{"compound": "La4CuN2", "space_group": "Cmcm", "method": "r²SCAN", "states at the Fermi level per eV per atom of its element (La 5d)": 0.77, "states at the Fermi level per eV per atom of its element (La 4f)": 0.071, "states at the Fermi level per eV per atom of its element (Cu 3d)": 0.070, "states at the Fermi level per eV per atom of its element (N 2p)": 0.10}
{"compound": "Ca1 Cs3 I8 K3", "space_group": "#166", "method": "r²SCAN+rVV10", "energy above hull [meV/atom]": 38, "cohesive energy [eV/atom]": 3.00, "density [g/cm³]": 3.41, "formation energy with spin-orbit coupling [eV/atom]": -1.724}